First-principles data

compound  space group  method  remark  net magnetization [Bohr magnetons per atom]
T-yttrium tantalate  I41/a, tetragonal  r2SCAN  -  0.0
ArHgAs4O6  P6/mmm  vdW-DF3-opt2  -  0.0
hexagonal LiReIr2  P-6m2, hexagonal  PBE  -  0.0
orthorhombic CuZn2AlS4  Pnma, orthorhombic  r2SCAN+rVV10  -  0.0
hexagonal Nb5Sn3Ge  P63/mcm, hexagonal  r2SCAN  -  0.0
orthorhombic Ba3PtN  Pnma, orthorhombic  r2SCAN+rVV10  -  0.0
monoclinic CuIn2Se3I  Cm, monoclinic  HSE06+D3  -  0.0
tetragonal TbNiSb2  P4/nmm, tetragonal  r2SCAN  4f moments left out  0.0
cubic AcIr2  Fd-3m, cubic  PBE  -  0.0
Cs2Cu(SH)S  P21/m  r2SCAN+rVV10  -  0.0
triclinic Al4GeO2(AsO4)4  P1, triclinic  r2SCAN  -  0.0
cubic Sr3Ir4Sn4  I-43m, cubic  r2SCAN+rVV10  -  0.0